Simulation summary

formula	space group	functional	remark	magnetic moment per atom [μB/atom]
NaLi2AuO2	Ibam	HSE06+D3	-	0.0
geikielite (magnesium titanate)	-	GGA-PBE	-	0.0
Mg4NiSiH4	#38	r2SCAN meta-GGA	-	0.0
YScSe3	R3c	r2SCAN+rVV10	-	0.0
neptunium rhenium boride NpReB4	#55	GGA-PBEsol	the magnetic order is undecided	0.0
CsBS2	#71	r2SCAN+rVV10	-	0.0
CoAs2	Pbca	r2SCAN meta-GGA	-	0.0
Mn2FePd6Zn intermetallic	#119	r2SCAN meta-GGA	-	0.0